CeAu2In in Fm-3m, (100) surface, ending in 2 Au over CeIn and, on the other side, ending in CeIn over 2 Au
functional: DFT (r2SCAN)
mean surface energy: 1.11 J/m²
mean tensile surface stress averaged over directions: 0.9 N/m